DFT results

Within r2SCAN meta-GGA, Sn_Ta substitutional defect in amorphous Ni<sub>50</sub>Ta<sub>50</sub> (avg. over sites) (remark: this method missed its lab check; a learned potential made the glass; only 2 sites gave a value; sites were chosen for an easy hop of the host's atom) is found to have a vacancy-mechanism activation energy referenced to Ta self-diffusion, ΔE<sub>m</sub> − E<sub>b</sub> with E<sub>b</sub> positive for attraction of -0.49 eV.